First-principles data

DFT-PBEsol run on rock-salt InN (001) (Fm3̄m), slab thickness = 4.7 Å (remark: doubtful) finished: work function Φ = 4.26 eV
DFT-PBEsol run on CuNi₃Sn₂ (001) (Immm), slab thickness = 6.4 Å finished: work function Φ = 4.37 eV
RPBE run on FeSi-type RuSi (001), slab thickness = 4.7 Å finished: work function Φ = 4.61 eV
DFT-PBEsol run on SnGeSb₂Se₂Te₃ (010) (Cm), slab thickness = 8.9 Å (remark: doubtful) finished: work function Φ = 4.68 eV